LDA gives SrGe₂O₅ (space group P1̄) a ΔHf of -2.5 eV atom⁻¹.